Computed values

- KAgZn3S3O (Cm): SevenNet-0 (machine-learned potential) (remark: doubtful: the cell and its end members may not have kept one structure) energy of mixing ΔE_mix (reference states: KAgZn3O4 and KAgZn3S4, both in space group Cm) 20.93 meV/atom